Calculated properties

Q: What does r2SCAN+rVV10 give for TbErNCl3 (space group #12) (remark: 4f levels left out)?
A: The energy above hull is 1 meV/atom and the density is 5.64 g/cm³.

Task: estimate the r2SCAN result for SrMnAsO6 (space group P312).
Answer: Curie temperature 231 K, mean field temperature 350 K, Curie Weiss temperature 350 K and magnon bandwidth 136 meV

Q: What does r2SCAN give for CaMg2ZnF8 (space group #65)?
A: The mean Bader basin volume (Ca) is 11.2 Å³, the mean Bader basin volume (Mg) is 4.6 Å³, the mean Bader basin volume (Zn) is 8.6 Å³ and the mean Bader basin volume (F) is 14.7 Å³.

Task: estimate the HSE06 result for Na3Ho2ErS6 (space group #12) (remark: 4f levels left out).
Answer: calculated band gap 3.23 eV

Q: What does r2SCAN give for La6Mg23Te (space group #225)?
A: The field gradient Vzz (La) is 2.63 ×10²¹ V/m², the field gradient's asymmetry (La) is 0.00, the quadrupole coupling size (La) is 13.1 MHz, the highest NQR line (La) is 2.81 MHz and the field gradient Vzz (Te) is 0.00 ×10²¹ V/m².

Q: What does r2SCAN give for Y4Pt2In5 (space group #10)?
A: The unscreened plasma energy of free electrons is 3.95 eV, the least unscreened plasma energy over polarisations is 2.93 eV, the lowest plasmon is 12.66 eV, the plasmonic quality −ε1/ε2 at 633 nm is 0.28, the sunlight absorbed by an opaque piece is 38 % and the daylight through a 10 nm film is 30 %.

Task: estimate the r2SCAN result for TaNb5C6 (space group C2/m).
Answer: elastic constant (C44) 249 GPa, elastic constant (C55) 245 GPa, elastic constant (C66) 215 GPa, elastic constant (C15) -44.6 GPa, elastic constant (C25) 45.1 GPa and elastic constant (C35) 0.4 GPa

Q: What does r2SCAN give for KSb2(PO4)(SO4)2 (space group #2)?
A: The elastic constant (C11) is 93.1 GPa, the elastic constant (C12) is 17.3 GPa, the elastic constant (C13) is 24.0 GPa, the elastic constant (C22) is 41.5 GPa, the elastic constant (C23) is 16.2 GPa and the elastic constant (C33) is 47.2 GPa.

Q: What does r2SCAN give for NiPt3Al2 (space group #65)?
A: The elastic constant (C11) is 319 GPa, the elastic constant (C12) is 178 GPa, the elastic constant (C13) is 187 GPa, the elastic constant (C22) is 328 GPa, the elastic constant (C23) is 168 GPa and the elastic constant (C33) is 295 GPa.

Q: What does r2SCAN give for Ca2MgNi2 (space group #15)?
A: The absorption of a small sphere in water (400 to 700 nm) is 22 μm²/μm³ and the absorption of a small sphere in water (700 to 1350 nm) is 5.6 μm²/μm³.

Task: estimate the r2SCAN+U shifted to the HSE06 gap result for cobaltarthurite (CoFe2(AsO4)2(OH)2·4H2O).
Answer: onset of direct absorption at 1 per μm 3.29 eV, calculated onset above band gap 0.30 eV, onset of direct absorption at 10 per μm 3.85 eV, direct absorption at 589 nm 0.00 per μm and efficiency of an ideal solar cell 0.5 μm thick by direct absorption 2.5 %

Task: estimate the r2SCAN+rVV10 result for C18H15ClN4O2 (space group #2).
Answer: hole mass (at 11° from [11−1]) 6.8 m_e and hole mass (at 23° from [1−1−1]) 23 m_e

Q: What does r2SCAN give for Sr2Cu4GeP3 (space group #115)?
A: The quadrupole coupling size (Ge) is 95.9 MHz and the highest NQR line (Ge) is 16.0 MHz.

Q: What does r2SCAN with spin–orbit coupling give for Ca2SbBr (space group C2/c)?
A: The valence spin splitting is 0.00 meV, the valence spin splitting coefficient α is 0.00 eV Å, the conduction spin splitting is 0.00 meV and the conduction spin splitting coefficient α is 0.00 eV Å.

Task: estimate the r2SCAN+U result for PbMn3(PO4)3 (space group #74).
Answer: bulk modulus 107 GPa

Q: What does r2SCAN+U+rVV10 give for GdCrCl6 (space group C2)?
A: The electron effective mass is 4.40 electron masses.

Task: estimate the r2SCAN+rVV10 result for Ca3SbP (space group #59).
Answer: gap slope with pressure -29.0 meV/GPa, calculated gap slope with log volume 1.30 eV, calculated least direct gap slope with log volume 1.30 eV and hydrostatic bulk modulus 45.0 GPa

Q: What does r2SCAN+U+rVV10 give for CaAg2MnBr6 (space group #148)?
A: The hole mass (in the ab plane) is 4.0 m_e and the hole mass (along c) is 16 m_e.

Q: What does r2SCAN give for Sr2PdHfO6 (space group #14)?
A: The energy above hull is 0.0 meV/atom, the cohesive energy is 5.76 eV/atom, the density is 7.20 g/cm³ and the formation energy with spin-orbit coupling is -2.648 eV/atom.

Q: What does r2SCAN+rVV10 give for AlAsS4 (space group I222)?
A: The elastic constant (C11) is 126 GPa, the elastic constant (C12) is 0.2 GPa, the elastic constant (C13) is 7.3 GPa, the elastic constant (C22) is 12.6 GPa, the elastic constant (C23) is 10.8 GPa and the elastic constant (C33) is 14.4 GPa.

Task: estimate the r2SCAN result for Ca5Au4 (space group #14).
Answer: interband ε2 (0.5 eV) 77, interband ε2 (0.75 eV) 49, interband ε2 (1 eV) 37, interband ε2 (1.25 eV) 25, interband ε2 (1.5 eV) 18 and interband ε2 (2 eV) 9.6

Task: estimate the r2SCAN result for NiSn (space group P63/mmc).
Answer: reflectance (450 nm) 46 %, reflectance (550 nm) 55 %, reflectance (633 nm) 55 % and reflectance (650 nm) 55 %

Q: What does HSE06 give for Sr3NiC4 (space group #12)?
A: The calculated band gap is 0.00 eV.

Q: What does r2SCAN give for TaV (space group P63/mmc)?
A: The permittivity at 633 nm (ε1) is 6.5 and the permittivity at 633 nm (ε2) is 36.